crystal  symmetry  case  method  remark  result
columbite-type MgV2O6  -  Cl_O, Wyckoff 8d, x = 0.1, y = 0.4, z = 0.05  hybrid DFT (HSE06)  further charges may be stable  ε(+1/0) − E_v 2.37 eV; E_c − ε(+1/0) 1.20 eV
o-HfO2  #29  V_O-V_Hf complex  PBE0  the host may rearrange around v_Hf–v_O(0)  ε(0/-2) − E_v 1.87 eV
monoclinic Ba3SnP3  #14  N_P, site multiplicity 4, Wyckoff letter e, coordinates 0.34 0.03 0.08  hybrid DFT (HSE06)  further charges may be stable  ε(0/-2) − E_v 1.01 eV; E_c − ε(0/-2) 0.37 eV
orthorhombic ZnBe2S3  #43  Al_Zn  hybrid DFT (HSE06)  -  ε(+1/-1) − E_v 3.71 eV; E_c − ε(+1/-1) 0.39 eV
cubic BN  -  V_N-Be_B complex  hybrid DFT (HSE06)  -  ε(+2/+1) − E_v 1.03 eV; E_c − ε(+2/+1) 4.77 eV; ε(+1/0) − E_v 1.19 eV; E_c − ε(+1/0) 4.61 eV; ε(0/-1) − E_v 5.19 eV; E_c − ε(0/-1) 0.60 eV
monoclinic LaBi3Se6  #11  V_La  hybrid DFT (HSE06)  -  ε(+1/-1) − E_v 0.32 eV; E_c − ε(+1/-1) 1.25 eV; ε(-1/-3) − E_v 0.58 eV; E_c − ε(-1/-3) 0.99 eV
rhombohedral Bi2TeS2  #160  Te_Bi, 3a site at (0, 0, 0)  hybrid DFT (HSE06)  -  ε(+1/0) − E_v 1.16 eV; E_c − ε(+1/0) 0.00 eV
trigonal Li2Pt(IO3)6  #143  N_O, 3d position, fractional coordinates 0.53, 0.39, 0.32  r²SCAN with HSE06 band edges  -  ε(+3/+2) − E_v 1.00 eV; E_c − ε(+3/+2) 2.54 eV; ε(+2/+1) − E_v 1.28 eV; E_c − ε(+2/+1) 2.25 eV; ε(+1/0) − E_v 1.52 eV; E_c − ε(+1/0) 2.02 eV